Calculated properties

- ordered Sn0.4375Ge0.125Si0.4375 (space group P2), Bi substituting for Sn (Bi_Sn) (site 4 of 5), 1 in 14: DFT (r2SCAN) average DOS within approximately ±0.4 eV of the Fermi level 0.176 states/eV per atom
- ZnHfN2 (space group R-3m), (11-20) surface, 5.0 Å film: DFT (r2SCAN) E_vac − E_VBM 4.11 eV
- PtMo12Ge3 (space group Pmmm), As substituting for Ge (As_Ge) (site 2 of 2), 1 in 6: DFT (r2SCAN) average DOS within approximately ±0.4 eV of the Fermi level 0.505 states/eV per atom
- AlGaZr (space group Pnma), neutral Al antisite on the Zr site (Al_Zr), 24-atom cell, from the pure elements: DFT-LDA (remark: doubtful: it includes the strain energy of another functional's geometry) formation energy E_f 2.98 eV
- Bi2Ge2O7 (space group C2/m): hybrid DFT (HSE06) formation enthalpy -1.46 eV atom⁻¹
- Al8Y3Ca (space group R3m), Ni substituting for Al (Ni_Al) (site 3 of 4), 1 in 32: PET-OMat-S (machine-learned potential) ΔE_sub -0.11 eV
- Ni3Sc3Mg2 (space group P6_3/mcm), neutral Mg vacancy (V_Mg), 32-atom cell, from the pure elements: r2SCAN+rVV10 formation energy E_f 1.60 eV
- InLaO3 (space group P2_1/m), neutral La vacancy (V_La), 30-atom cell: DFT (r2SCAN) average nearest-neighbor outward relaxation at the defect site 0.345 Å, maximum displacement of a host atom from its unrelaxed position 0.728 Å
- Cd2Dy (space group P6/mmm): DFT (PBEsol) a-axis length 4.920 Å, c-axis length 3.373 Å, ρ_calc 9.095 g/cc, mean NN distance 2.995 Å, shortest interatomic distance 2.841 Å
- BiSnAu (space group F-43m), (110)-oriented surface, 7.2 Å film: r2SCAN+SOC surface energy 0.34 J/m^2
- cubic Mg3N2, Fe substituting for Mg (Fe_Mg), 1 in 24: MS-PBEl (remark: doubtful: it includes the strain energy of another functional's geometry) ΔE_sub 2.00 eV
- BiKSe2 (space group R3m), (11-20)-oriented surface, 4.2 Å film: PBEsol+D3(BJ) E_vac − E_CBM 2.37 eV
- SnNiPdTi (space group F-43m), (110)-oriented surface, 6.6 Å film: r2SCAN-L (remark: doubtful: it includes the strain energy of another functional's geometry) surface energy 1.28 J/m^2
- AlLiFr2F6 (space group P-3m1), Ba substituting for Fr (Ba_Fr), 1 in 6: DFT (r2SCAN) total magnetic moment per cell 0.926 μ_B, largest on-site spin moment 0.078 μ_B
- Nb6Mn3O11 (space group P-3m1), neutral Mn vacancy (6-fold site), 40-atom cell, from the pure elements: DFT (r2SCAN) (remark: not the ground state) formation energy E_f 1.31 eV
- VPd7 (space group I4/mmm), (100) surface, 7.7 Å film: r2SCAN+rVV10 average DOS within approximately ±0.2 eV of the Fermi level 0.793 states/eV per atom